{"compound": "a-SiO2 (4.1 OH/nm²)", "system": "reaction O-H* + PH2(tBu) → O-PH(tBu)* + H2 (PH2(tBu) = (tert-butyl)phosphine), at a gas pressure of 10 Pa, in a 1.45 nm² simulation cell", "method": "transition-state theory on ωB97M-V//r2SCAN+rVV10", "remark": "r2SCAN+rVV10 missed its lab check on sticking probabilities; one patch of a glass that a learned potential made; the slab has a lower form; with estimated vibrations", "common logarithm of the net per-site reaction rate in s⁻¹ at 150 °C, competition from other reactions ignored": -27.7, "common logarithm of the net per-site reaction rate in s⁻¹ at 250 °C, competition from other reactions ignored": -22.7, "common logarithm of the net per-site reaction rate in s⁻¹ at 350 °C, competition from other reactions ignored": -19.2, "common logarithm of the net per-site reaction rate in s⁻¹ at 450 °C, competition from other reactions ignored": -16.7}
{"compound": "amorphous Si3N4 with 4.3 NH2 and 4.3 NH per nm²", "system": "reaction [C6H5S]* + Mo(CO)6 → [C6H5S]Mo(CO)5* + CO at a full inhibitor layer of benzenethiol (bound by PhSH + NH2* → C6H5S* + NH3; 3.4 per nm²), 1.16 nm² cell, gas at 10 Pa", "method": "transition-state theory on optB88-vdW//r2SCAN+rVV10", "remark": "not checked against measurements; an unconfirmed saddle; its edge-sharing tetrahedra may be unusually reactive; one patch of a glass that a learned potential made; the separated products may be too high; the slab has a lower form; with estimated vibrations", "common logarithm of the net per-site reaction rate in s⁻¹ at 150 °C, competition from other reactions ignored": -25.8, "common logarithm of the net per-site reaction rate in s⁻¹ at 250 °C, competition from other reactions ignored": -20.9, "common logarithm of the net per-site reaction rate in s⁻¹ at 350 °C, competition from other reactions ignored": -17.6}